Calculated properties

| Crystal | Case | Method | Remark | Lower estimate of log10 of the relative uptake rate, Mo(110) vs. SiO2, at T = 250 °C | Lower estimate of log10 of the relative uptake rate, Mo(110) vs. SiO2, at T = 350 °C | Upper bound for the uptake rate on Mo(110) relative to that on SiO2, as log10, at 250 °C | Upper bound for the uptake rate on Mo(110) relative to that on SiO2, as log10, at 350 °C |
|---|---|---|---|---|---|---|---|
| bare molybdenum(110) versus amorphous SiO2, OH coverage 4.1 nm⁻² | initial uptake of tricarbonyl(cycloheptatriene)molybdenum after the inhibitor pyridine (100 Pa; a layer with a one-molecule gap in each cell wherever it stays), precursor at 10 Pa | transition-state theory on r²SCAN+rVV10 (no better than guessing on published processes) | this method missed its lab check on sticking probabilities; first steps on ideal surfaces, not a film's selectivity; one patch of a glass that a learned potential made; the limits are for a further step that takes 1 s or no time; the slab has a lower form; this approach missed its lab check on selectivity; uptake on Mo(110) is rough; uptake on SiO2 may be too low | -6.9 | -6.1 | -4.2 | -1.7 |